Calculated properties

Within r2SCAN+rVV10, antipolar orthorhombic ZrO2 (Pbca) with 3.12 cat.% La, 3.12 cat.% Y and charge-compensating oxygen vacancies (1.56% of O sites) (stress-free, one quasi-random Zr30LaYO63 cell) (remark: not checked against measurements) is found to have a smallest pseudocubic lattice constant of 5.049 Å, an intermediate pseudocubic lattice parameter of 5.117 Å and a max(apc, bpc, cpc) of 5.279 Å.
Within r2SCAN+rVV10, monoclinic (P21/c) ZrO2 where Al and Ga occupy 6.25% and 6.25% of the cation sites and compensating vacancies occupy 3.12% of the O sites (stress-free, one quasi-random Zr28Al2Ga2O62 cell) (remark: not checked against measurements) is found to have a smallest pseudocubic lattice constant of 5.108 Å, an intermediate pseudocubic lattice parameter of 5.158 Å and a max(apc, bpc, cpc) of 5.300 Å.
Within DFT (r2SCAN), substoichiometric antipolar Pbca HfO2 missing 1.56% of its oxygen atoms, with the vacancies uncompensated (stress-free, Hf32O63 cell) (remark: not checked against measurements) is found to have a smallest pseudocubic lattice constant of 5.005 Å, an intermediate pseudocubic lattice parameter of 5.054 Å and a max(apc, bpc, cpc) of 5.229 Å.
ZrO2 + 12.5 at.% Y + 12.5 at.% Nb (cation basis), orthorhombic Pbca, antipolar (stress-free, one quasi-random Zr24Y4Nb4O64 cell) was studied in r2SCAN+rVV10 (remark: not checked against measurements), where its smallest pseudocubic lattice constant equals 5.044 Å, its intermediate pseudocubic lattice parameter equals 5.101 Å and its max(apc, bpc, cpc) equals 5.264 Å.
barium and molybdenum co-doped ZrO2, monoclinic P21/c polymorph, 6.25% and 6.25% of cation sites respectively (stress-free, one quasi-random Zr28Ba2Mo2O64 cell) was studied in DFT (PBEsol) (remark: not checked against measurements), where its smallest pseudocubic lattice constant equals 5.193 Å, its intermediate pseudocubic lattice parameter equals 5.199 Å and its max(apc, bpc, cpc) equals 5.412 Å.
t-HfO2:Ca (P42/nmc) with 3.12% Ca on the cation sublattice and 1.56% charge-compensating V_O on the O sublattice (clamped to the polar phase's (111) plane at +2% biaxial strain, in its own lowest orientation, one quasi-random Hf31CaO63 cell) was studied in DFT (LDA) (remark: not checked against measurements; the tetragonal cell is distorted, and is tetragonal only on average), where its smallest pseudocubic lattice constant equals 5.040 Å, its intermediate pseudocubic lattice parameter equals 5.059 Å and its max(apc, bpc, cpc) equals 5.140 Å.
Within DFT (LDA), t-Hf0.5Zr0.5O2:Gd (P42/nmc) with 6.25% Gd on the cation sublattice and 1.56% charge-compensating V_O on the O sublattice (clamped to the polar phase's (111) plane at -3% biaxial strain, in its own lowest orientation, one quasi-random Hf15Zr15Gd2O63 cell) (remark: not checked against measurements; the tetragonal cell is distorted, and is tetragonal only on average) is found to have a smallest pseudocubic lattice constant of 5.050 Å, an intermediate pseudocubic lattice parameter of 5.067 Å and a max(apc, bpc, cpc) of 5.102 Å.
polar orthorhombic (Pca21) HfO2 with Ti on 6.25% of the cation sites (clamped to the polar phase's (001) plane at -2% biaxial strain, in its own lowest orientation, one quasi-random Hf30Ti2O64 cell) was studied in r2SCAN+rVV10 (remark: not checked against measurements), where its smallest pseudocubic lattice constant equals 4.899 Å, its intermediate pseudocubic lattice parameter equals 5.118 Å and its max(apc, bpc, cpc) equals 5.238 Å.
O-deficient, Gd-doped monoclinic ZrO2 (P21/c), 6.25% of cation sites holding Gd and 1.56% of O sites empty for charge neutrality (clamped to the polar phase's (001) plane at 0% biaxial strain, in its own lowest orientation, one quasi-random Zr30Gd2O63 cell) was studied in DFT (LDA) (remark: not checked against measurements), where its smallest pseudocubic lattice constant equals 5.043 Å, its intermediate pseudocubic lattice parameter equals 5.216 Å and its max(apc, bpc, cpc) equals 5.275 Å.
Within r2SCAN+rVV10, nitrogen-doped ZrO2, monoclinic P21/c polymorph, 6.25% anion-site substitution, 3.12% of O sites vacant as compensation (stress-free, Zr32O58N4 cell) (remark: not checked against measurements) is found to have a smallest pseudocubic lattice constant of 5.160 Å, an intermediate pseudocubic lattice parameter of 5.212 Å and a max(apc, bpc, cpc) of 5.323 Å.
Within DFT (LDA), polar orthorhombic (Pca21) ZrO2 (clamped to the polar phase's (111) plane at +3% biaxial strain, in its own lowest orientation) (remark: not checked against measurements) is found to have a smallest pseudocubic lattice constant of 5.077 Å, an intermediate pseudocubic lattice parameter of 5.079 Å and a max(apc, bpc, cpc) of 5.281 Å.
Within DFT (LDA), antipolar orthorhombic (Pbca) HfO2 with Mg on 3.12% of the cation sites and compensating vacancies on 1.56% of the O sites (clamped to the polar phase's (001) plane at -3% biaxial strain, in its own lowest orientation, one quasi-random Hf31MgO63 cell) (remark: not checked against measurements) is found to have a smallest pseudocubic lattice constant of 4.826 Å, an intermediate pseudocubic lattice parameter of 5.019 Å and a max(apc, bpc, cpc) of 5.219 Å.
Within DFT (r2SCAN), antipolar orthorhombic (Pbca) ZrO2 with Ce on 12.5% of the cation sites, with the dopants filling adjacent cation planes in turn, normal to the polar phase's c axis (stress-free, Zr28Ce4O64 cell) is found to have a smallest pseudocubic lattice constant of 5.105 Å, an intermediate pseudocubic lattice parameter of 5.150 Å and a max(apc, bpc, cpc) of 5.302 Å.
Within DFT (LDA), polar orthorhombic (Pca21) HfO2 (clamped to the polar phase's (101) plane at +1% biaxial strain, in its own lowest orientation) (remark: not checked against measurements) is found to have a smallest pseudocubic lattice constant of 4.990 Å, an intermediate pseudocubic lattice parameter of 5.027 Å and a max(apc, bpc, cpc) of 5.201 Å.
Within DFT (LDA), t-ZrO2:Dy (P42/nmc) with 6.25% Dy on the cation sublattice and 1.56% charge-compensating V_O on the O sublattice (stress-free, one quasi-random Zr30Dy2O63 cell) (remark: not checked against measurements) is found to have a smallest pseudocubic lattice constant of 5.046 Å, an intermediate pseudocubic lattice parameter of 5.056 Å and a max(apc, bpc, cpc) of 5.097 Å.
tetragonal (P42/nmc) Hf0.5Zr0.5O2 with Ce on 3.12% of the cation sites (stress-free, one quasi-random Zr16Hf15CeO64 cell) was studied in r2SCAN+rVV10, where its smallest pseudocubic lattice constant equals 5.075 Å, its intermediate pseudocubic lattice parameter equals 5.077 Å and its max(apc, bpc, cpc) equals 5.199 Å.
Within DFT (r2SCAN), tetragonal (P42/nmc) Hf0.5Zr0.5O2 with Al on 6.25% of the cation sites and compensating vacancies on 1.56% of the O sites (stress-free, one quasi-random Hf15Zr15Al2O63 cell) (remark: not checked against measurements; the tetragonal cell is distorted, and is tetragonal only on average; the atoms moved further after the cell was relaxed, which leaves some stress) is found to have a smallest pseudocubic lattice constant of 5.060 Å, an intermediate pseudocubic lattice parameter of 5.065 Å and a max(apc, bpc, cpc) of 5.207 Å.
germanium-doped Hf0.5Zr0.5O2, antipolar orthorhombic phase (Pbca), dopant concentration 6.25% of cation sites (clamped to the polar phase's (111) plane at +3% biaxial strain, in its own lowest orientation, one quasi-random Hf15Zr15Ge2O64 cell) was studied in DFT (r2SCAN) (remark: not checked against measurements), where its smallest pseudocubic lattice constant equals 5.089 Å, its intermediate pseudocubic lattice parameter equals 5.119 Å and its max(apc, bpc, cpc) equals 5.309 Å.
silicon and cerium co-doped ZrO2, monoclinic P21/c polymorph, 6.25% and 6.25% of cation sites respectively (stress-free, one quasi-random Zr28Si2Ce2O64 cell) was studied in hybrid DFT (HSE06) (remark: not checked against measurements; the monoclinic phase is strongly distorted), where its smallest pseudocubic lattice constant equals 5.154 Å, its intermediate pseudocubic lattice parameter equals 5.156 Å and its max(apc, bpc, cpc) equals 5.390 Å.
Within r2SCAN+rVV10, polar orthorhombic (Pca21) Hf0.5Zr0.5O2 (clamped to the polar phase's (001) plane at +2% biaxial strain, in its own lowest orientation, one quasi-random Hf16Zr16O64 cell) (remark: not checked against measurements) is found to have a smallest pseudocubic lattice constant of 4.980 Å, an intermediate pseudocubic lattice parameter of 5.141 Å and a max(apc, bpc, cpc) of 5.355 Å.
Within r2SCAN+rVV10, t-ZrO2:Ga (P42/nmc) with 6.25% Ga on the cation sublattice and 1.56% charge-compensating V_O on the O sublattice (clamped to the polar phase's (111) plane at -3% biaxial strain, in its own lowest orientation, one quasi-random Zr30Ga2O63 cell) (remark: not checked against measurements; the tetragonal cell is distorted, and is tetragonal only on average) is found to have a smallest pseudocubic lattice constant of 5.057 Å, an intermediate pseudocubic lattice parameter of 5.068 Å and a max(apc, bpc, cpc) of 5.228 Å.
Within DFT (r2SCAN), tetragonal (P42/nmc) ZrO2 with Ga on 12.5% of the cation sites and F on 6.25% of the anion sites (stress-free, one quasi-random Zr28Ga4O60F4 cell) (remark: not checked against measurements) is found to have a smallest pseudocubic lattice constant of 5.073 Å, an intermediate pseudocubic lattice parameter of 5.077 Å and a max(apc, bpc, cpc) of 5.270 Å.
m-HfO2 (P21/c) with 25 cat.% Zr filling consecutive cation layers one by one along the polar phase's a axis (stress-free, Hf24Zr8O64 cell) was studied in DFT (r2SCAN), where its smallest pseudocubic lattice constant equals 5.123 Å, its intermediate pseudocubic lattice parameter equals 5.193 Å and its max(apc, bpc, cpc) equals 5.303 Å.
O-deficient, Y-doped monoclinic ZrO2 (P21/c), 6.25% of cation sites holding Y and 1.56% of O sites empty for charge neutrality (clamped to the polar phase's (111) plane at +3% biaxial strain, in its own lowest orientation, one quasi-random Zr30Y2O63 cell) was studied in r2SCAN+rVV10 (remark: not checked against measurements), where its smallest pseudocubic lattice constant equals 5.030 Å, its intermediate pseudocubic lattice parameter equals 5.183 Å and its max(apc, bpc, cpc) equals 5.367 Å.
Within hybrid DFT (HSE06), tetragonal (P42/nmc) HfO2 with Sr on 6.25% of the cation sites and compensating vacancies on 3.12% of the O sites, with the dopants filling adjacent cation planes in turn, normal to the polar phase's b axis (stress-free, Hf30Sr2O62 cell) (remark: not checked against measurements; the tetragonal cell is distorted, and is tetragonal only on average) is found to have a smallest pseudocubic lattice constant of 5.112 Å, an intermediate pseudocubic lattice parameter of 5.127 Å and a max(apc, bpc, cpc) of 5.127 Å.
scandium and tantalum co-doped Hf0.5Zr0.5O2, monoclinic P21/c polymorph, 12.5% and 12.5% of cation sites respectively (stress-free, one quasi-random Hf12Zr12Sc4Ta4O64 cell) was studied in DFT (r2SCAN) (remark: not checked against measurements), where its smallest pseudocubic lattice constant equals 5.105 Å, its intermediate pseudocubic lattice parameter equals 5.176 Å and its max(apc, bpc, cpc) equals 5.286 Å.
Within DFT (LDA), t-ZrO2:Sr (P42/nmc) with 3.12% Sr on the cation sublattice and 1.56% charge-compensating V_O on the O sublattice (clamped to the polar phase's (111) plane at 0% biaxial strain, in its own lowest orientation, one quasi-random Zr31SrO63 cell) (remark: not checked against measurements) is found to have a smallest pseudocubic lattice constant of 5.052 Å, an intermediate pseudocubic lattice parameter of 5.057 Å and a max(apc, bpc, cpc) of 5.132 Å.
Within r2SCAN+rVV10, O-deficient, Mg-doped monoclinic Hf0.5Zr0.5O2 (P21/c), 6.25% of cation sites holding Mg and 3.12% of O sites empty for charge neutrality (clamped to the polar phase's (001) plane at +2% biaxial strain, in its own lowest orientation, one quasi-random Hf15Zr15Mg2O62 cell) (remark: not checked against measurements) is found to have a smallest pseudocubic lattice constant of 5.123 Å, an intermediate pseudocubic lattice parameter of 5.146 Å and a max(apc, bpc, cpc) of 5.324 Å.
Within DFT (LDA), ZrO2 in the tetragonal P42/nmc phase with 3.12% magnesium and 3.12% tungsten substitution on the cation sublattice (stress-free, one quasi-random Zr30MgWO64 cell) (remark: not checked against measurements) is found to have a smallest pseudocubic lattice constant of 5.030 Å, an intermediate pseudocubic lattice parameter of 5.030 Å and a max(apc, bpc, cpc) of 5.107 Å.
indium and tantalum co-doped Hf0.5Zr0.5O2, monoclinic P21/c polymorph, 3.12% and 3.12% of cation sites respectively (stress-free, one quasi-random Hf15Zr15InTaO64 cell) was studied in r2SCAN+rVV10 (remark: not checked against measurements), where its smallest pseudocubic lattice constant equals 5.106 Å, its intermediate pseudocubic lattice parameter equals 5.205 Å and its max(apc, bpc, cpc) equals 5.271 Å.
Within DFT (PBEsol), Ge-alloyed polar Pca2₁ ZrO2 with Ge on 6.25% of cation sites (clamped to the polar phase's (001) plane at -1% biaxial strain, in its own lowest orientation, one quasi-random Zr30Ge2O64 cell) (remark: not checked against measurements) is found to have a smallest pseudocubic lattice constant of 4.982 Å, an intermediate pseudocubic lattice parameter of 5.091 Å and a max(apc, bpc, cpc) of 5.226 Å.
Within DFT (LDA), antipolar orthorhombic (Pbca) ZrO2 with La on 6.25% of the cation sites, Ge on 3.12% of the cation sites and compensating vacancies on 1.56% of the O sites (stress-free, one quasi-random Zr29La2GeO63 cell) (remark: not checked against measurements) is found to have a smallest pseudocubic lattice constant of 5.013 Å, an intermediate pseudocubic lattice parameter of 5.064 Å and a max(apc, bpc, cpc) of 5.216 Å.